1. an SnS-type monolayer of GeSe, at +4% strain along the zigzag axis with the other axis held, uniform polarization reversal at fixed lattice, s is the path length over all atoms: r²SCAN+rVV10 (remark: not checked against measurements) metal-atom polar displacement along the armchair axis (s = 0.2 Å) 0.51 Å, metal-atom polar displacement along the armchair axis (s = 0.39 Å) 0.39 Å, metal-atom polar displacement along the armchair axis (s = 0.64 Å) 0.22 Å, metal-atom polar displacement along the armchair axis (s = 0.94 Å) 0.05 Å, metal-atom polar displacement along the armchair axis (s = 1.17 Å) 0.00 Å